DFT results

Q: What does r2SCAN give for the (130) surface plane of orthorhombic Bi2F10Rb2Tl (#47)?
A: The surface energy is 0.24 J/m².

Task: estimate the r2SCAN result for ScSi (Cmcm).
Answer: density 3.11 g/cm³, energy above competing phases 212 meV/atom, cohesive energy 5.00 eV/atom and states at Fermi level 0.56 per eV per atom
Experiment gives ScSi (CrB type, Cmcm) a density of 3.36 g/cm³.

Q: What does r2SCAN give for WMn2B4 (Imm2)?
A: The density is 9.00 g/cm³, the energy above competing phases is 88 meV/atom, the cohesive energy is 5.94 eV/atom and the states at Fermi level is 0.42 per eV per atom.

Q: What does r2SCAN give for monoclinic Cu5Sc3 (#4) (NSP calculation)?
A: The volume is 15.6 Å³ per atom.